r²SCAN predicts that the (221) surface of B2 TiCo [Pm-3m] has a work function of 3.59 eV.